First-principles data

Within DFT (r2SCAN), PdAl (space group P213) is found to have a theoretical bandgap energy of 0.00 eV.

Sb1 Se8 V4 (space group F-43m) was studied in HISS, where its theoretical bandgap energy equals 0.00 eV.

Within r2SCAN+D3(BJ)-ATM, Cd1 F6 Hf1(001) surface (space group Fm-3m) (8.4 Å thick layer) is found to have a theoretical bandgap energy of 6.20 eV.

The (100) surface of Pt8Al (space group I4/mmm) (8.3 Å film) was studied in HSEsol, where its theoretical bandgap energy equals 0.00 eV.